Computed values

At the DFT-PBEsol level, the band of the bend of OH bonded to Si (mixed with the Si-O stretch of OH bonded to Si; motion of the slab's own bonds; one mode per cell) at the reacting site before the step O-H* + Hf(MeCp)2Me(OMe) → O-Hf(MeCp)Me(OMe)* + MeCpH on hydroxylated α-cristobalite SiO$_2$(101) (single silanols, 4.9 OH/nm²) (1.6 nm² cell) (remark: not checked against measurements) shows an IR intensity per cell from the dynamic dipole normal to the surface of 11 km/mol.

At the DFT-PBEsol level, the band of the Ge-H stretch of GeH bonded to three Si (one mode per cell) at the reacting site after the step H2O(g) → OH* + H* (at the two atoms of one dimer (bare Si and bare Ge)) on clean 2×1-reconstructed Si(001) surface (2.4 nm² cell) (remark: the product may have lower forms) shows a mean length of the bonds involved in the stretch of 1.546 Å.

At the HSE06-D3(BJ)//r²SCAN+rVV10 level, the etch reaction SnF4(s) + CF3COOH(g) → SnF3(CF3COO)(g) + HF(g) of bulk SnF4 [I4/mmm] (remark: only r2SCAN+rVV10 has a lab check's verdict) shows a ΔE$_{rxn}$ per atom removed (overall reaction) of 1.72 eV.

According to PBEsol ΔSCF on r²SCAN+rVV10 geometries, a Cl atom (bonded to Al, and to Hf of the surface) of intact adsorbed AlMe2Cl on a-HfO$_2$ (6.7 F/nm²) (coverage 0.84 per nm²) (remark: not checked against measurements; one small patch, and a learned potential made the glass; the surface is metastable, as it has a lower form) has a ΔE$_B$(Cl 2p3/2) relative to gaseous Me2AlCl, Cl bonded to Al of -0.71 eV.

According to one-shot HSE06 on r²SCAN+rVV10 orbitals and geometries, an unsupported 8-cation-layer (101) slab cleaved from ferroelectric o-ZrO$_2$ (Pca21) (polar axis c, with 1 × (O added as a peroxide) on each face per 37 Å² cell) (remark: not checked against measurements; includes the effect of the field from its faces' net charge; the bare film is only metastable; it may have no barrier to the lower form; only metastable) has a peroxide formation energy per added O, referenced to the clean slab and O$_2$ (negative = exothermic) of 0.085 eV.

At the RPBE level, a N adatom on Mo(211) (remark: not checked against measurements) shows an energy of adsorption from the free atom (negative for stable adsorption) of -6.222 eV.

According to ωB97X-D3(BJ), the reactant complex of the gas-phase protolysis Cu(acac)2 + (CH3)2NNH2 → Cu(CH3N(CH3)NH)(acac) + Hacac (doublet; Hacac: acetylacetone (enol), acac: acetylacetonate) has a Cu–O distance (bond broken in the reaction) of 1.95 Å, a Mayer bond order of the Cu–O bond broken in the reaction of 1.07, a H–N distance (bond broken in the reaction) of 1.02 Å, a Mayer bond order of the H–N bond broken in the reaction of 0.99, a Cu–N distance (bond formed in the reaction) of 2.37 Å and a Mayer bond order of the Cu–N bond formed in the reaction of 0.15.

At the r²SCAN+rVV10 level, the reaction 1/2 Cl2(g) → Cl(surface) on initially bare Ta(110), after adsorbing 9.8 Cl per nm² (0.92 nm² cell) (remark: this method missed its lab check) shows an avg. reaction energy, zero to current coverage of -3.40 eV and an average reaction energy from 6.5 per nm² to this coverage of -2.91 eV.

According to HSE06+D3(BJ)//r²SCAN+rVV10, a 2-atom Fe cluster on bare rutile TiO2(110) (lowest form found, unreacted with the surface) (remark: the same calculation in r2SCAN+rVV10 missed its lab check; the program warned about an electronic state; depends on the slab's thickness) has an island binding energy per atom with respect to well-separated adatoms (> 0 if bound) of 0.45 eV and an energy required to detach a single atom from the cluster onto the bare surface as an isolated adatom of 0.90 eV.

According to r²SCAN-D4//ωB97X-D3(BJ), the vapor-phase conversion of Si(OCH$_3$)$_4$ and NH$_2$ into Si(OCH$_2$)(OCH$_3$)$_3$ and NH$_3$ by an abstraction mechanism has a Δ$_r$H(298 K) of -44.4 kJ/mol.

At the rev-vdW-DF2//r²SCAN+rVV10 level, OH adsorbed on AlN(0001), with OH on three in four of the top Al atoms and H2O on the rest (coverage 1.00 per nm², reacted: OH2 (with H from the surface, unbound)) (remark: not checked against measurements; the slab has an unscreened polarization field; the surface is metastable, as it has a lower form) shows an E$_{ads}$ for reactive adsorption from the gas phase (negative if exothermic) of -1.07 eV.

At the DFT-PBEsol level, diffusion of F within the plane of the Σ3 (111)/[1$\bar{1}$0] symmetric tilt GB of FCC Cu (remark: the same calculation in r2SCAN missed its lab check) shows a F–V pair migration energy along [1$\bar{1}$0] (Cu sites) of 0.97 eV, a F–V pair migration energy along [11$\bar{2}$] (Cu sites) of 0.97 eV, an E$_m$(F_i) along [1$\bar{1}$0] of 0.25 eV and an E$_m$(F_i) along [11$\bar{2}$] of 0.25 eV.